DFT results

Calculations on the reaction Ca* + F* + C2H6(g) → Ca(C2H5)* + HF(g) at a top Ca atom (originally bonded to 7 F) on (111)-oriented CaF₂ surface (A = 1.52 nm² per surface cell) with RPBE//r²SCAN+rVV10 (remark: not checked against measurements) yield an energy change on ligand uptake of 3.55 eV.
Calculations on the reaction Mg(PF3)* + PF3(g) → Mg(PF3)2* at a top Mg atom (originally bonded to 5 Cl) on (101̄4)-oriented MgCl₂ surface (A = 1.56 nm² per surface cell) with rev-vdW-DF2//r²SCAN+rVV10 (remark: not checked against measurements; a state may be metastable) yield an energy change on ligand uptake of 0.57 eV.
Calculations on the reaction Ag* + PMe3(g) → Ag(PMe3)* at a top Ag atom (originally bonded to 4 Cl) on AgCl(100) (1.81 nm² cell) with HSE06-D3(BJ)//r²SCAN+rVV10 (remark: not checked against measurements; the whole slab distorted, so it may not be the real surface) yield an energy change on ligand uptake of -1.48 eV.
With r²SCAN+rVV10, we obtain for the reaction Cd* + F* + H2(g) → CdH* + HF(g) at a top Cd atom (originally bonded to 7 F) on CdF2(111) (1.50 nm² cell) (remark: not checked against measurements; a state may be metastable) an energy change on ligand uptake of 1.49 eV.
With r²SCAN+rVV10, we obtain for the reaction Sr* + F* + HCOOH(g) → Sr(HCOO)* + HF(g) at a top Sr atom (originally bonded to 7 F) on SrF2(111) (1.29 nm² cell) (remark: not checked against measurements) an energy change on ligand uptake of 0.18 eV.
With rev-vdW-DF2//r²SCAN+rVV10, we obtain for the reaction Si* + F* + C2H6(g) → Si(C2H5)* + HF(g) at a top Si atom (originally bonded to 3 N and 1 F) on β-Si₃N₄(0001) with F and NH coverages of 6.0 and 6.0 nm⁻², respectively (A = 1.50 nm² per surface cell) (remark: not checked against measurements) an energy change on ligand uptake of 1.62 eV.
With r²SCAN+rVV10, we obtain for the reaction Ni* + Cl* + C2H6(g) → Ni(C2H5)* + HCl(g) at the added Ni atom (originally bonded to 4 Cl) on NiCl₂ (101̄4) with one NiCl₂ unit added (A = 1.44 nm² per surface cell) (remark: not checked against measurements) an energy change on ligand uptake of 1.22 eV.
Calculations on the reaction Zn* + PMe3(g) → Zn(PMe3)* at the added Zn atom (originally bonded to 5 F) on ZnF₂ (110) with one ZnF₂ unit added (A = 1.65 nm² per surface cell) with RPBE//r²SCAN+rVV10 (remark: not checked against measurements; a state may be metastable) yield an energy change on ligand uptake of -1.39 eV.